- Al3Au8Sr3 in C2/m: r²SCAN ε1 at 633 nm -10, imaginary relative permittivity (2nk) at 633 nm 14
- AmNa3Br6 in R3: r2SCAN+rVV10 electron effective mass m* 45.00 m_e
- MnCmGeO5 in P-1: r2SCAN+U effective DOS Nv (T = 300 K) 7.6e+19 cm⁻³, energy offset ΔE to the next same-spin valence band 0.14 eV, ΔE to VB top of opposite spin 0.40 eV
- BaSr2CaSe4 in P2/m: r2SCAN+rVV10 bulk modulus B 46 GPa
- VCrPt6 in P-6m2: r²SCAN Cr quadrupolar coupling constant CQ (absolute value) 3.09 MHz, highest ν_NQR(Cr) 1.54 MHz
- AgCs3Po in P6_3/m: r2SCAN+rVV10 electric field gradient Vzz at Cs -4.96 ×10²¹ V/m², ηQ(Cs) 0.34, Cs quadrupolar coupling constant CQ (absolute value) 0.411 MHz, highest ν_NQR(Cs) 0.087 MHz, electric field gradient Vzz at Ag -17.9 ×10²¹ V/m², ηQ(Ag) 0.00
- Sc2PtAu in Pmc21: r²SCAN imaginary part of the interband dielectric function at 0.5 eV 88, imaginary part of the interband dielectric function at 0.75 eV 50, imaginary part of the interband dielectric function at 1 eV 32, imaginary part of the interband dielectric function at 1.25 eV 20, imaginary part of the interband dielectric function at 1.5 eV 16, imaginary part of the interband dielectric function at 2 eV 16
- IrNbSi in P2_1/m: r²SCAN maximum ρλ over the transport axes 64.2 ×10⁻¹⁶ Ω m²
- Fe2Na14O9 in P-1: r2SCAN+U nearest-neighbour bond length d(Fe–O) 2.04 Å, nearest-neighbour bond length d(Na–O) 2.30 Å
- CuCa2 in C2/m: r²SCAN Drude plasma frequency 3.70 eV, RMS Fermi velocity 4.58 ×10⁵ m/s, λ × ρ0 18.7 ×10⁻¹⁶ Ω m², ħω_p,min 3.11 eV, ħω_p (max) 4.53 eV, best-axis ρλ 13.5 ×10⁻¹⁶ Ω m²
- SrMn3P4O14 in P2_1/c: r2SCAN+U shifted to the HSE06 gap refractive index along the b axis at 589 nm 1.67, refractive index n for 589 nm light polarised nearly normal to the b–c plane 1.68, index of refraction at 589 nm for light polarized 9° from the c-axis 1.69
- Rh4TiY2P3 in P-4m2: r²SCAN imaginary part of the interband dielectric function at 0.5 eV 45, imaginary part of the interband dielectric function at 0.75 eV 30, imaginary part of the interband dielectric function at 1 eV 21, imaginary part of the interband dielectric function at 1.25 eV 17, imaginary part of the interband dielectric function at 1.5 eV 17, imaginary part of the interband dielectric function at 2 eV 16